First-principles data

At the DD-PBE0 level, F occupying the oxygen site in underdense a-InGaZnO4 (ρ = 5.53 g cm⁻³) (at an O site originally bonded to Ga at 1.86 Å, Zn at 1.94 Å, In at 2.32 Å, In at 2.40 Å) (remark: a learned potential made the glass; not checked against measurements; one site in one model) shows a Fermi level, counted upwards from the conduction band minimum, at which the ion takes two electrons and parts into a neutral O vacancy and a distant ion (charge +1) of -0.02 eV.

According to HSE06 (relaxed in HSE06), Cl_O in amorphous In-Ga-Zn-O (In:Ga:Zn = 4:2:3) (at an O site originally bonded to In at 2.07 Å, In at 2.10 Å, In at 2.17 Å) (remark: a learned potential made the glass; not checked against measurements; one site in one model) has a Fermi level, counted upwards from the conduction band minimum, at which the ion takes two electrons and parts into a neutral O vacancy and a distant ion (charge +1) of 0.70 eV.

According to r2SCAN, F_O in amorphous In-Ga-Zn-O (In:Ga:Zn = 1:1:2) (mean over sites) (remark: a learned potential made the glass; not checked against measurements) has a Fermi level, counted upwards from the conduction band minimum, at which the ion takes two electrons and parts into a neutral O vacancy and a distant ion (charge +1) of 0.49 eV.

According to DD-PBE0, F_O in amorphous In-Ga-Zn-O (In:Ga:Zn = 10:1:1) (at an O site originally bonded to In at 2.09 Å, In at 2.15 Å, In at 2.26 Å, In at 2.42 Å) (remark: a learned potential made the glass; not checked against measurements; one site in one model) has a Fermi level, counted upwards from the conduction band minimum, at which the ion takes two electrons and parts into a neutral O vacancy and a distant ion (charge +1) of 0.45 eV.